First-principles data

Q: What does DFT (r2SCAN) give for Zr3FeZn in Fmmm?
A: The electric field gradient (EFG) Vzz at iron nuclei is -1.29 ×10²¹ V/m², the iron electric field gradient (EFG) asymmetry parameter is 0.07, the electric field gradient (EFG) Vzz at zinc nuclei is -1.44 ×10²¹ V/m², the zinc electric field gradient (EFG) asymmetry parameter is 0.96, the Zn quadrupolar coupling constant CQ (absolute value) is 4.24 MHz and the max. NQR freq. (Zn) is 1.13 MHz.